Computed values

crystal	space group	system	theory	remark	result
monoclinic Mo2InCuO8	C2/c	-	DFT-r2SCAN	-	theoretical density 6.04 g cm⁻³; decomposition energy (negative if stable) -6 meV/atom; atomization energy per atom 5.20 eV per atom
trigonal AlBe2Co3	P-3m1	-	DFT-r2SCAN	-	bulk modulus B_0 204 GPa
(0001) hexagonal Os4ScHo surface	P6_3mc	-	DFT-r2SCAN	-	surface energy γ 2.46 J/m²
orthorhombic BaPuO3 (barium plutonate)	Pnma	-	r2SCAN+rVV10	-	modulus of rigidity 53 GPa; elastic modulus 139 GPa
orthorhombic AlCa3P3	Pnma	-	DFT-r2SCAN	-	theoretical density 2.50 g cm⁻³; decomposition energy (negative if stable) -31 meV/atom; atomization energy per atom 4.14 eV per atom
triclinic InCd2Mg6Se9	P1	-	HSEsol	-	heat of formation -1.12 eV per atom
(132) monoclinic MnGdCe3Rb7S12 surface	C2	-	r2SCAN+rVV10	may be polar	surface energy γ 0.45 J/m²
V3B4	Immm	-	DFT-r2SCAN	-	modulus of rigidity 249 GPa; elastic modulus 582 GPa
rhombohedral Ge2TeSe	R3m	-	the study of doping limits (r2SCAN+rVV10, against HSE06's band edges)	-	n-type doping limit below the conduction band minimum 0.33 eV; p-type doping limit above the VBM -1.06 eV
Hg2SO4	P2/c	-	DFT-r2SCAN	-	bulk modulus B_0 41 GPa
rhombohedral NbNpC2	R-3m	-	DFT-r2SCAN	-	bulk modulus B_0 222 GPa
Cs3Ga2SiAsTe5	P-1	-	r2SCAN+rVV10	-	heat of formation -0.75 eV per atom
cubic SnK4Se4	P-43n	-	r2SCAN+rVV10	-	heat of formation -1.21 eV per atom
rhombohedral BeBa3O4	R-3c	-	r2SCAN+rVV10	-	volume per atom 17.3 Å³ per atom
trigonal Rb2O (rubidium monoxide)	P-3m1	(0001) face	r2SCAN+rVV10	-	IP 1.41 eV
(100) cubic Cd12Mg17 surface	I-43m	-	DFT-r2SCAN	-	surface energy γ 0.55 J/m²